- Mn-Co-Ni-In compound MnCoNiIn (No. 216): r2SCAN density of states at the Fermi level 0.32 per eV per atom
- TiV₂B₄ (titanium vanadium boride) (No. 71): r2SCAN density of states at the Fermi level 0.17 per eV per atom
- Gd₂SbI₂ (No. 164): r²SCAN+rVV10 density of states at the Fermi level 0.35 per eV per atom
- Zr-Ti-Al compound ZrTi₂Al₂ (No. 127): r2SCAN density of states at the Fermi level 0.71 per eV per atom
- Ca2RuN2 (C2/m): r2SCAN density of states at the Fermi level 0.38 per eV per atom
- C20H20F6PS12 (P1): r²SCAN+rVV10 density of states at the Fermi level 0.10 per eV per atom
- PbAcCu2F8 (I-4): r²SCAN+U density of states at the Fermi level 0.86 per eV per atom
- Ti-Ta-W compound Ti₂Ta₄W (No. 2): r2SCAN density of states at the Fermi level 1.11 per eV per atom
- Nd-Mg compound NdMg₁₂ (No. 139): r2SCAN density of states at the Fermi level 0.36 per eV per atom
- K₃Cr₃TaSe₈ (potassium chromium tantalum selenide) (No. 166): r²SCAN+rVV10 density of states at the Fermi level 0.16 per eV per atom
- Sc-Co-Bi compound Sc₄CoBi (No. 15): r2SCAN density of states at the Fermi level 0.49 per eV per atom
- PdInTiTe₃ (palladium indium titanium telluride) (No. 11): r²SCAN+rVV10 density of states at the Fermi level 0.41 per eV per atom